InGaAl₃P₅ [Imm2, No. 44] | GFN1-xTB (tight binding) | shear modulus (Hill average) 34.08 GPa | Young's modulus (Hill average) 88.11 GPa
W₂NbC₃ [Immm, No. 71] | PET-OMAD-S (machine-learned potential) | shear modulus (Hill average) 148.2 GPa | Young's modulus (Hill average) 386.7 GPa | Poisson's ratio (Hill average) 0.305 | longitudinal speed of sound in a polycrystal 6.360 km/s | transverse speed of sound in a polycrystal 3.368 km/s | elastic Debye temperature 511.4 K
AuAgSn₂ [P3m1, No. 156] | PET-OMat-S (machine-learned potential) | shear modulus (Hill average) 12.25 GPa | Young's modulus (Hill average) 34.46 GPa | elastic constant C11 71.17 GPa | elastic constant C12 61.74 GPa | elastic constant C13 45.00 GPa | elastic constant C33 111.0 GPa
InGa₂AsSb₂ [I4̄m2, No. 119] | GGA-PBEsol | shear modulus (Hill average) 27.16 GPa | Young's modulus (Hill average) 69.42 GPa | elastic constant C11 91.16 GPa | elastic constant C12 25.76 GPa | elastic constant C13 39.19 GPa | elastic constant C33 78.72 GPa
In₂O₂ClBr [Pmm2, No. 25] | PBE+D3(BJ) | shear modulus (Hill average) 20.56 GPa | Young's modulus (Hill average) 51.02 GPa
TiPtS₂Se₂ [P2/m, No. 10], lattice fixed to that of SnPtS₂Se₂ | rev-vdW-DF2 | shear modulus (Hill average) 17.21 GPa | Young's modulus (Hill average) 40.93 GPa
Cr₆PGe₅ [R32, No. 155] | SevenNet-l3i5 (machine-learned potential) (remark: doubtful: it relaxed to a cell whose proportions differ from the given one's by over 8%) | shear modulus (Hill average) 51.91 GPa | Young's modulus (Hill average) 125.5 GPa | elastic constant C11 105.2 GPa | elastic constant C12 33.07 GPa | elastic constant C13 56.83 GPa | elastic constant C33 177.8 GPa
Pd₆Si₂Ge [P3, No. 143] | SevenNet-0 (machine-learned potential) (remark: doubtful: it relaxed to a cell whose proportions differ from the given one's by over 8%) | shear modulus (Hill average) 22.76 GPa | Young's modulus (Hill average) 65.05 GPa | highest zone-centre vibration of the computed cell 343.3 cm⁻¹ | energy relative to the P-6 order 14.42 meV/atom | Poisson's ratio (Hill average) 0.429 | longitudinal speed of sound in a polycrystal 4.399 km/s
NbF₅ (niobium pentafluoride) [I4/m, No. 87], lattice fixed to that of BiF₅ | PET-OMat-S+D3(BJ) (machine-learned potential) | shear modulus (Hill average) 12.11 GPa | Young's modulus (Hill average) 28.47 GPa | elastic constant C11 14.09 GPa | elastic constant C12 8.30 GPa | elastic constant C13 -1.80 GPa | elastic constant C33 135.1 GPa
Cu [Fm-3m] | EAM (force field) | shear modulus (Hill average) 46.16 GPa | Young's modulus (Hill average) 124.7 GPa | elastic constant C11 167.4 GPa | elastic constant C12 124.5 GPa | elastic constant C44 76.58 GPa [experiment: shear modulus = 48.3 GPa (fcc), Young's modulus = 117 GPa (hard temper), C11 = 169 GPa (cubic, 298 K), C12 = 121.4 GPa (A1, single crystal, 298 K, adiabatic), C44 = 75.7 GPa (fcc)]
MnFe2CoB2 [Cm] | SevenNet-0 (machine-learned potential) | shear modulus (Hill average) 90.89 GPa | Young's modulus (Hill average) 234.9 GPa | Poisson's ratio (Hill average) 0.292 | longitudinal speed of sound in a polycrystal 6.346 km/s | transverse speed of sound in a polycrystal 3.436 km/s | elastic Debye temperature 551.2 K
In₂PCl [R3m, No. 160] | PET-OMAD-S+D3(BJ) (machine-learned potential) | shear modulus (Hill average) 9.91 GPa | Young's modulus (Hill average) 26.41 GPa | elastic constant C11 53.22 GPa | elastic constant C12 27.95 GPa | elastic constant C13 20.13 GPa | elastic constant C33 23.60 GPa
Ti₄Cu₅Ni [P4/mmm, No. 123] | EAM (force field) | shear modulus (Hill average) 33.32 GPa | Young's modulus (Hill average) 91.14 GPa | elastic constant C11 123.2 GPa | elastic constant C12 114.2 GPa | elastic constant C13 107.9 GPa | elastic constant C33 125.0 GPa
Hg4S3Te [P3m1] | GGA-PBEsol | shear modulus (Hill average) 13.62 GPa | Young's modulus (Hill average) 37.64 GPa | elastic constant C11 72.13 GPa | elastic constant C12 45.80 GPa | elastic constant C13 38.64 GPa | elastic constant C33 85.51 GPa
HgS (mercury sulfide) [F4̄3m, No. 216], lattice fixed to that of HgSe | r²SCAN | shear modulus (Hill average) 16.99 GPa | Young's modulus (Hill average) 42.79 GPa | elastic constant C11 43.35 GPa | elastic constant C12 22.71 GPa | elastic constant C44 23.73 GPa | Poisson's ratio (Hill average) 0.259 [experiment: unstrained HgS (cubic, F-43m): C12 = 62.2 GPa, C44 = 26.4 GPa; unstrained HgS (β, F-43m): C11 = 81.3 GPa (300 K)]
Fe₃CoPdAu [Amm2, No. 38] | PET-OMat-S (machine-learned potential) | shear modulus (Hill average) 66.01 GPa | Young's modulus (Hill average) 168.9 GPa
HfSi₂Ge₃ [Cm, No. 8] | PET-OMAD-S (machine-learned potential) | shear modulus (Hill average) 27.68 GPa | Young's modulus (Hill average) 73.26 GPa | Poisson's ratio (Hill average) 0.323 | longitudinal speed of sound in a polycrystal 4.102 km/s | transverse speed of sound in a polycrystal 2.097 km/s | elastic Debye temperature 258.1 K
LiInTe2 [R-3m] | SevenNet-l3i5 (machine-learned potential) | shear modulus (Hill average) 12.78 GPa | Young's modulus (Hill average) 33.74 GPa | elastic constant C11 52.27 GPa | elastic constant C12 23.92 GPa | elastic constant C13 20.77 GPa | elastic constant C33 46.85 GPa
Cd₂MgS₂Se [P3m1, No. 156] | PET-OMat-S (machine-learned potential) | shear modulus (Hill average) 16.94 GPa | Young's modulus (Hill average) 45.66 GPa | elastic constant C11 77.23 GPa | elastic constant C12 38.63 GPa | elastic constant C13 33.37 GPa | elastic constant C33 84.42 GPa
CuAl₃ [Pm3̄m, No. 221] | EAM (force field) | shear modulus (Hill average) 75.33 GPa | Young's modulus (Hill average) 198.9 GPa | energy relative to the C2/m structure -26.85 meV/atom | Poisson's ratio (Hill average) 0.320 | longitudinal speed of sound in a polycrystal 8.071 km/s | transverse speed of sound in a polycrystal 4.150 km/s
BaPtZnGa [R3m, No. 160] | PET-OMAD-S (machine-learned potential) | shear modulus (Hill average) 20.37 GPa | Young's modulus (Hill average) 54.47 GPa | elastic constant C11 118.2 GPa | elastic constant C12 64.45 GPa | elastic constant C13 20.84 GPa | elastic constant C33 78.83 GPa
CdHgS₂ [P3m1, No. 156], lattice fixed to that of CdHgSe₂ | Stillinger-Weber (force field) | shear modulus (Hill average) 29.19 GPa | Young's modulus (Hill average) 72.18 GPa | elastic constant C11 86.67 GPa | elastic constant C12 26.93 GPa | elastic constant C13 23.05 GPa | elastic constant C33 91.08 GPa
Zr₂FeNi₃ [R3̄m, No. 166] | EAM (force field) | shear modulus (Hill average) 73.22 GPa | Young's modulus (Hill average) 190.9 GPa | elastic constant C11 281.5 GPa | elastic constant C12 115.2 GPa | elastic constant C13 101.4 GPa | elastic constant C33 263.2 GPa
Mo2Pd3 [Cmcm] | PET-OMAD-S (machine-learned potential) | shear modulus (Hill average) 92.01 GPa | Young's modulus (Hill average) 244.7 GPa | highest zone-centre vibration of the computed cell 225.1 cm⁻¹ | Poisson's ratio (Hill average) 0.329 | longitudinal speed of sound in a polycrystal 5.589 km/s | transverse speed of sound in a polycrystal 2.819 km/s